Formula, Space group, Case, Functional, Remark, Result
gaseous SiCpF2, -, name: (cyclopentadienyl)difluorosilicon, G0W0@ωB97X-D3(BJ)//ωB97X-D3(BJ), not checked against measurements, "binding energy of occupied level 1 (counted from the highest, with levels of like energy grouped) 9.0 eV; binding energy of occupied level 2 (counted from the highest, with levels of like energy grouped) 9.2 eV; binding energy of occupied level 3 (counted from the highest, with levels of like energy grouped) 10.6 eV; binding energy of occupied level 4 (counted from the highest, with levels of like energy grouped) 11.0 eV; binding energy of occupied level 5 (counted from the highest, with levels of like energy grouped) 13.1 eV; binding energy of occupied level 6 (counted from the highest, with levels of like energy grouped) 13.4 eV"
Si–Ge bond-breaking step in the wet etching of SiGe (modeled by the SiH2(GeH3)-GeH3 cluster) by aqueous HF with acetic acid, -, associative route in 1 M pre-associated etchant with 3 extra explicit solvent waters, ωB97M-V/SMD//B3LYP-D4, this method missed its lab check, electronic energy of the reactant complex relative to the separated reactants -19.2 kJ/mol
AlH(acac) on Al-terminated NiAl(100), -, acac: acetylacetonate, RPBE//rev-vdW-DF2, the same calculation in rev-vdW-DF2 missed its lab check, "formation energy (against Al(s), CH4(g), H2O(g) and H2(g)) 3.61 eV"
bare (001)-oriented monoclinic ZrO2 surface, -, "etch step CH3F(g) → CH3 (on 1 O) + F (on 2 Zr) (CH3F breaking its C-F bond), periodic slab with a lateral area of 1.07 nm²", r2SCAN+rVV10, "the surface is metastable, as it has a lower form", zero-point correction to the activation barrier (from the adsorbed state) -0.08 eV; zero-point correction to the transition-state energy (relative to the separated reactants) -0.03 eV; zero-point correction to the adsorption energy before reaction 0.05 eV; zero-point correction to the reaction energy (from the separated reactants to the product) 0.04 eV
gas-phase oxidative addition of HF to Rh(CH2CHCH2)(CO)2 to form RhH(CH2CHCH2)F(CO)2, -, -, PW6B95-D3(BJ)//ωB97X-D3(BJ), the same calculation in ωB97M-V missed its lab check on transition metals' reaction enthalpies; the path may end in a higher isomer of the product, reaction enthalpy at 298 K 55.5 kJ/mol
ZrSi2, Cmcm, "vacancy-assisted Hf migration, substitutional on the Zr site, bound to V_Zr, lattice parameters c < a < b", RPBE on r2SCAN geometries, not checked against measurements, solute-vacancy binding energy (positive if they attract) 0.03 eV
a-Ta2O5 with 4.7 surface OH sites per nm², -, "etch step *Ta + *OH + HF(g) + H2O(g) → *Ta-F + H2O(g) + H2O(g) (HF turning OH into H2O, with H2O as the proton's relay), at a site with one Ta that starts bonded to O at 1.88, O at 1.89, O at 1.90, O at 1.91 and O at 2.05 Å, 1.27 nm² cell", r2SCAN+rVV10, "not checked against measurements; one patch of a glass that a learned potential made; the surface is metastable, as it has a lower form", "co-adsorption energy of both molecules before reaction (negative if bound) -1.58 eV; reaction energy (from the separated reactants to the separated products) -0.41 eV; reaction energy (from the separated reactants to the separated products, at the best site found) -0.57 eV; reaction energy (from the separated reactants to the adsorbed products, before desorption) -2.05 eV"
amorphous ZrSiO4, -, "reaction Si-O + NH3 → Si-NH2 + H-O of one molecule with one Si-O bond, at one 1.64 Å bond picked as typical, with the attacked Si bonded to 4 O, and the leaving O to 2 Si at an angle of 120° to the bond", PBE0-D3(BJ) on r2SCAN+rVV10 geometries, "barely checked against measurements; a learned potential made the glass; other bonds change too; probably about 0.2 eV too low, to judge by coupled cluster on molecules; the search is unsure in glasses with a metal; the highest of 2 saddles; includes the molecule's move from another atom, where it may react more easily", activation barrier (from the molecule's lowest state beside the bond) 2.62 eV
amorphous Si3N4 at surface coverages of 4.3 nm⁻² for NH2 and 4.3 nm⁻² for NH, -, "band of the Si-N stretch of NH bonded to two Si (mixed with the Si-N stretch of NH2 bonded to Si; one mode per cell) at the reacting site before the step N-H* + Hf(NMe2)4 → N-Hf(NMe2)3* + HNMe2, lateral cell size 1.2 nm²", PBEsol, "not checked against measurements; one small patch, and a learned potential made the glass; rough, from few k-points", "infrared intensity (per cell, summed over both in-plane directions) 270 km/mol"
amorphous Ga-Zn oxide (Ga:Zn = 1:2), -, "Ga atom (bonded to 4 O at 1.80 to 1.88 Å) (the higher in coupling of 2 such), defect-free, quenched sample 3", r2SCAN with semicore states, such values missed their lab check; a learned potential made the glass, quadrupole coupling C_Q of ⁷¹Ga -10.4 MHz
Si diffusion along the Σ3 (112)[1-10] symmetric tilt grain boundary in fcc Ir, -, -, r2SCAN, this method missed its lab check, migration barrier of the pair of substitutional Si and a vacancy on Ir sites (along [1-10]) 1.34 eV; migration barrier of the pair of substitutional Si and a vacancy on Ir sites (along [11-1]) 1.48 eV; migration barrier of the Si interstitial or interstitialcy (along [1-10]) 1.68 eV
"Br-covered Mo(211) at a coverage of 8.3 Br atoms/nm², starting from the clean surface", -, "reaction 1/2 Br2(g) → Br(surface), lateral cell area of 0.97 nm²", r2SCAN+rVV10, this method missed its lab check; r2SCAN+rVV10's magnetism here may be an artefact, mean reaction energy (from zero up to this coverage) -2.92 eV; mean reaction energy (from 6.2 per nm² up to this coverage) -2.46 eV
Ga-doped polar orthorhombic ZrO2 (Pca2₁) with Ga on 6.25% of cation sites and charge-compensating vacancies on 1.56% of O sites, -, "(001) film, -2% biaxial strain, Zr30Ga2O63 SQS cell, homogeneous polarization switching with polar and spacer layers interchanged", r2SCAN+rVV10, not checked against measurements; probably an upper bound, switching barrier 37.2 meV per formula unit
surface-hydroxylated anatase TiO2(001) (4.7 OH_t/nm²), -, "Ti atom (in C8H20N2Ti; bonded to 2 N, and to 2 O of the surface) of the adsorbed product of the step O-H* + O-Ti(NEt2)3* → (O)2Ti(NEt2)2* + HNEt2 (earlier: Ti(NEt2)4 binds at O-H and loses NEt2 as HNEt2), coverage = 0.78/nm2", HSE06 ΔSCF on r2SCAN+rVV10 geometries, "its lab check passed, but had no case like this; the real surface's full reconstruction is left out; the product may have lower forms; less sure for a transition metal in a compound", core-level Ti 2p3/2 binding-energy shift (relative to the substrate's own line) -1.91 eV
hydroxylated hexagonal-phase La2O3 (0001) (OH coverage = 10.0 nm⁻²), -, "reaction O-Zr(NMe2)3* + H2O → O-Zr(NMe2)2(OH)* + HNMe2 (co-reactant's ligand exchange; following O-H* + Zr(NMe2)4 → O-Zr(NMe2)3* + HNMe2; the grafted Zr is bonded to one O and two OH of the surface), 1.20 nm² slab cell", r2SCAN+rVV10, -, length of the new Zr-O bond in the product 2.11 Å
amorphous-phase In2O3, -, "In atom (bonded to 6 O at 2.10 to 2.28 Å) (the higher in coupling of 2 such), pristine, quenched model 7", LAK on r2SCAN geometries, "such values missed their lab check, which had only other elements; a learned potential made the glass", quadrupole coupling C_Q of ¹¹⁵In -130 MHz